{"formula": "Sc₂Ge₂Se₅", "sg": "P3̄m1", "xc": "GW (G₀W₀@PBE)", "remark": "doubtful: differences from other cells or methods may come from unequal k-meshes, smearings or other settings", "theoretical minimum direct energy gap [eV]": 1.081}
{"formula": "W₂Mo₂S₅Se₃", "sg": "Cm", "case": "shear strain of +6.75% between the [001] and [010] directions", "xc": "HSE06@PBE", "theoretical minimum direct energy gap [eV]": 1.839}
{"formula": "Al2CS", "sg": "R3m", "case": "+1% uniaxial strain along [11-20]", "xc": "PBE0", "theoretical minimum direct energy gap [eV]": 3.341}
{"formula": "Ba2ZrTiO6", "sg": "Pmm2", "case": "-3% biaxial strain in the (001) plane", "xc": "PW91", "theoretical minimum direct energy gap [eV]": 3.113}